First-principles data

We ran r2SCAN + SOC on electrons as charge carriers in ScYO2S in P4mm, no. 99 and found that its Seebeck coefficient at 600 K (doping 1e+18 per cm³) is -644 μV/K, its Seebeck coefficient at 600 K (doping 1e+19 per cm³) is -446 μV/K, its Seebeck coefficient at 600 K (doping 1e+20 per cm³) is -255 μV/K and its Seebeck coefficient at 600 K (doping 1e+21 per cm³) is -115 μV/K.